## initially unpassivated copper (111) surface with fluorine adsorbed to an areal density of 9.1 atoms/nm², simulation cell with a 0.66 nm² cross-section parallel to the surface
r2SCAN+rVV10 results
remark: from a provisional projection
average back-bond ICOHP to Cu before surface modification (bonds that stay intact, surface Cu that receives 1 added F): -0.86 eV
post-modification mean ICOHP of surviving Cu-Cu back bonds at surface Cu bonded to 1 added F: -0.80 eV